Calculated properties

Yb5Pt3 (P6_3/mcm, no. 193) | r2SCAN | net magnetic moment μ: 0.00 Bohr magnetons per atom
LuCu3 (Cmcm, no. 63), non-spin-polarized | PBE | density ρ: 9.60 g/cm^3 | cohesive energy per atom: 3.90 eV per atom | density of states at the Fermi level: 0.48 per eV per atom
GdRhF6 (R-3, no. 148) | r2SCAN+rVV10 | net magnetic moment μ: 0.88 Bohr magnetons per atom
NbVS2 (P21/m), no spin | r2SCAN | density ρ: 5.84 g/cm^3 | cohesive energy per atom: 5.32 eV per atom | density of states at the Fermi level: 0.73 per eV per atom
Ni2In-type strontium dihydride | HSEsol | net magnetic moment μ: 0.00 Bohr magnetons per atom
BaPt4Zn4 (I4/m, no. 87), non-spin-polarized | r2SCAN+rVV10 | density ρ: 11.40 g/cm^3 | cohesive energy per atom: 4.26 eV per atom | density of states at the Fermi level: 0.31 per eV per atom
Sr2ScIrO6 (P2_1/c, no. 14) | r2SCAN | largest atomic magnetic moment: 0.84 μB | Js: 0.18 T | magnitude of the spin polarisation P at the Fermi energy: 100 % | energy of the lowest non-ferromagnetic order relative to the ferromagnetic state: 24 meV per magnetic atom
LiRhSiO4 (P4_122, no. 91) | r2SCAN | density ρ: 5.15 g/cm^3 | energy above the convex hull of competing phases: 68 meV per atom | cohesive energy per atom: 5.37 eV per atom
Mn(IO3)2 (P21) | r2SCAN | density ρ: 4.84 g/cm^3 | energy above the convex hull of competing phases: 75 meV per atom | cohesive energy per atom: 3.26 eV per atom [experiment: Mn(IO3)2 (hexagonal): density 4.9 g/cm³ (298 K)]
BaAl2H8 (R-3m) | r2SCAN | density ρ: 2.28 g/cm^3 | energy above the convex hull of competing phases: 39 meV per atom | cohesive energy per atom: 2.81 eV per atom
Hf2Rh2In (P4/mbm, no. 127) | r2SCAN | cell volume per atom: 18.3 Å^3/atom
FeN (F-43m) | r2SCAN | net magnetic moment μ: 0.00 Bohr magnetons per atom
Ba2NiPoO6 (Fm-3m, no. 225), transition: Néel | r2SCAN+U fit to orders, mean field | molecular-field Néel point (fit to ordered spin states): 196 K
FeSbSe (Pmn21) | r2SCAN | largest atomic magnetic moment: 1.45 μB | Js: 0.00 T | magnitude of the spin polarisation P at the Fermi energy: 0.0 % | energy of the lowest non-ferromagnetic order relative to the ferromagnetic state: -43 meV per magnetic atom
Si3BrCl6 (R-3) | r2SCAN+D4 | net magnetic moment μ: 0.00 Bohr magnetons per atom
Ag12Te5S2 (P-3m1, no. 164) | PBE | calculated electronic band gap: 0.00 eV